Simulation summary

- NiAuZn [I4mm, No. 107]: r²SCAN mean Bader atomic volume of nickel 11.7 Å³, mean Bader atomic volume of gold 18.0 Å³, mean Bader atomic volume of zinc 11.4 Å³
- Fr2U3S6 [C2/m, No. 12]: r²SCAN+rVV10 mean Bader atomic volume of francium 42.1 Å³, mean Bader atomic volume of uranium 21.1 Å³, mean Bader atomic volume of sulfur 32.9 Å³
- AgHgNiF6 [C2/c, No. 15]: r²SCAN+U mean Bader atomic volume of silver 16.3 Å³, mean Bader atomic volume of mercury 19.1 Å³, mean Bader atomic volume of nickel 8.6 Å³, mean Bader atomic volume of fluorine 13.5 Å³
- La6BiSe3S2 [C2/m]: r²SCAN+rVV10 mean Bader atomic volume of lanthanum 23.7 Å³, mean Bader atomic volume of bismuth 41.0 Å³, mean Bader atomic volume of selenium 33.4 Å³, mean Bader atomic volume of sulfur 29.6 Å³
- Y3Ru3InGa8 [Pm-3m]: r²SCAN mean Bader atomic volume of yttrium 14.8 Å³, mean Bader atomic volume of ruthenium 20.3 Å³, mean Bader atomic volume of indium 26.4 Å³, mean Bader atomic volume of gallium 16.6 Å³
- TlCuPaTe4 [P21/m]: r²SCAN+rVV10 mean Bader atomic volume of thallium 30.5 Å³, mean Bader atomic volume of copper 14.8 Å³, mean Bader atomic volume of protactinium 21.9 Å³, mean Bader atomic volume of tellurium 35.3 Å³
- Sc6Ni5Pt [Cmmm, No. 65]: r²SCAN mean Bader atomic volume of scandium 10.7 Å³, mean Bader atomic volume of nickel 20.2 Å³, mean Bader atomic volume of platinum 26.5 Å³
- BaMgZnS3 [Cmcm, No. 63]: r²SCAN mean Bader atomic volume of barium 26.0 Å³, mean Bader atomic volume of magnesium 5.9 Å³, mean Bader atomic volume of zinc 12.0 Å³, mean Bader atomic volume of sulfur 29.9 Å³
- YCrF6 [C2/m, No. 12]: r²SCAN+U+rVV10 mean Bader atomic volume of yttrium 12.6 Å³, mean Bader atomic volume of chromium 7.5 Å³, mean Bader atomic volume of fluorine 13.6 Å³
- CsAuUS3 [Cmcm, No. 63]: r²SCAN+rVV10 mean Bader atomic volume of cesium 35.7 Å³, mean Bader atomic volume of gold 22.3 Å³, mean Bader atomic volume of uranium 19.3 Å³, mean Bader atomic volume of sulfur 28.3 Å³
- Ta13Mo3 [Amm2, No. 38]: r²SCAN mean Bader atomic volume of tantalum 17.4 Å³, mean Bader atomic volume of molybdenum 18.0 Å³
- Fe3PdSb8 [P2/m, No. 10]: r²SCAN mean Bader atomic volume of iron 13.3 Å³, mean Bader atomic volume of palladium 19.1 Å³, mean Bader atomic volume of antimony 24.7 Å³
- FrRb2Ag3P2 [R-3m, No. 166]: r²SCAN+rVV10 mean Bader atomic volume of francium 40.7 Å³, mean Bader atomic volume of rubidium 26.7 Å³, mean Bader atomic volume of silver 24.7 Å³, mean Bader atomic volume of phosphorus 31.5 Å³
- Bi2MnSe4 [Fd-3m, No. 227]: r²SCAN+rVV10 mean Bader atomic volume of bismuth 23.3 Å³, mean Bader atomic volume of manganese 16.1 Å³, mean Bader atomic volume of selenium 34.5 Å³
- Mg5Pt6Ge [Cmmm, No. 65]: r²SCAN mean Bader atomic volume of magnesium 5.1 Å³, mean Bader atomic volume of platinum 24.2 Å³, mean Bader atomic volume of germanium 13.4 Å³
- LaInAl [Immm, No. 71]: r²SCAN mean Bader atomic volume of lanthanum 25.8 Å³, mean Bader atomic volume of indium 34.6 Å³, mean Bader atomic volume of aluminum 22.4 Å³
- Sr2AuTe [Cmcm]: r²SCAN+rVV10 mean Bader atomic volume of strontium 21.0 Å³, mean Bader atomic volume of gold 40.2 Å³, mean Bader atomic volume of tellurium 51.2 Å³
- CsNaAu2 [Pnma, No. 62]: r²SCAN mean Bader atomic volume of cesium 37.9 Å³, mean Bader atomic volume of sodium 10.7 Å³, mean Bader atomic volume of gold 40.1 Å³
- IrPdP [P4/nmm, No. 129]: r²SCAN mean Bader atomic volume of iridium 15.7 Å³, mean Bader atomic volume of palladium 16.5 Å³, mean Bader atomic volume of phosphorus 12.3 Å³
- BaLaCuTe3 [Cmcm]: r²SCAN+rVV10 mean Bader atomic volume of barium 28.7 Å³, mean Bader atomic volume of lanthanum 22.8 Å³, mean Bader atomic volume of copper 17.1 Å³, mean Bader atomic volume of tellurium 43.3 Å³
- KCu3F8 [C2/m, No. 12]: r²SCAN mean Bader atomic volume of potassium 17.0 Å³, mean Bader atomic volume of copper 9.0 Å³, mean Bader atomic volume of fluorine 13.2 Å³
- ZrPt6In [P4/mmm, No. 123]: r²SCAN mean Bader atomic volume of zirconium 11.3 Å³, mean Bader atomic volume of platinum 17.6 Å³, mean Bader atomic volume of indium 13.1 Å³
- YBi3Mo2O12 [C2/c, No. 15]: r²SCAN mean Bader atomic volume of yttrium 12.8 Å³, mean Bader atomic volume of bismuth 17.9 Å³, mean Bader atomic volume of molybdenum 10.1 Å³, mean Bader atomic volume of oxygen 14.5 Å³
- SnSiS3 [P21/c]: r²SCAN+rVV10 mean Bader atomic volume of tin 25.7 Å³, mean Bader atomic volume of silicon 5.8 Å³, mean Bader atomic volume of sulfur 29.7 Å³
- C13H13ClFNO6 [P21, No. 4]: r²SCAN+rVV10 mean Bader atomic volume of carbon 8.9 Å³, mean Bader atomic volume of hydrogen 6.1 Å³, mean Bader atomic volume of oxygen 15.8 Å³, mean Bader atomic volume of nitrogen 6.6 Å³, mean Bader atomic volume of chlorine 29.7 Å³, mean Bader atomic volume of fluorine 14.0 Å³
- YIr3Si2 [P6/mmm, No. 191]: r²SCAN mean Bader atomic volume of yttrium 14.7 Å³, mean Bader atomic volume of iridium 20.9 Å³, mean Bader atomic volume of silicon 9.6 Å³
- Ba2PdGa5 [Cmcm, No. 63]: r²SCAN mean Bader atomic volume of barium 25.9 Å³, mean Bader atomic volume of palladium 27.9 Å³, mean Bader atomic volume of gallium 22.1 Å³
- Ti2WB6 [P6/mmm, No. 191]: r²SCAN mean Bader atomic volume of titanium 8.2 Å³, mean Bader atomic volume of tungsten 12.2 Å³, mean Bader atomic volume of boron 8.0 Å³
- La4AsSe3 [Pm-3m, No. 221]: r²SCAN+rVV10 mean Bader atomic volume of lanthanum 23.3 Å³, mean Bader atomic volume of arsenic 35.4 Å³, mean Bader atomic volume of selenium 32.8 Å³
- TlCmTe2 [R-3m, No. 166]: r²SCAN+rVV10 mean Bader atomic volume of thallium 32.2 Å³, mean Bader volume per curium atom 22.3 Å³, mean Bader atomic volume of tellurium 43.1 Å³
- PbBi2Nb2O9 [Cmc21]: r²SCAN mean Bader atomic volume of lead 18.6 Å³, mean Bader atomic volume of bismuth 19.7 Å³, mean Bader atomic volume of niobium 9.2 Å³, mean Bader atomic volume of oxygen 13.4 Å³
- ScPd2Pt5 [I4/mmm, No. 139]: r²SCAN mean Bader atomic volume of scandium 8.9 Å³, mean Bader atomic volume of palladium 14.5 Å³, mean Bader atomic volume of platinum 17.2 Å³